When Cu2GaAlO4 (#164) (+0.8% (0001) biaxial strain) is calculated with optB88-vdW, the V/N is 11 Å³ per atom.
When CdRuNi2C (P4/mmm) (+1.5% uniaxial strain along [100]) is calculated with HSE, the V/N is 12 Å³ per atom.